GaAl2As3 (space group I-4m2) / PBE+D3(BJ) (remark: without LO-TO splitting) / highest-frequency Γ mode without LO–TO splitting 390 cm⁻¹
RbCdBr3 (space group No. 221) / SevenNet-0 (machine-learned potential) / polycrystalline longitudinal sound velocity 3.071 km s⁻¹ / transverse acoustic velocity vT in polycrystalline form 1.552 km s⁻¹ / θD^el 158.9 K
Pb4C3Ge (space group No. 115), +1.5% isotropic strain within the (001) plane / PBEsol / lattice strain Δd/d0 of the (001) planes -1.666 %
MnFe2CoNi8 (space group No. 12), +2% strain along [100], no Poisson relaxation / PBEsol / electronic density of states near the Fermi level (within about 0.4 eV) 0.899 states/eV per atom / electron spin polarization in an energy window around EF -38.57 % / maximum atom-resolved spin moment 3.145 μ_B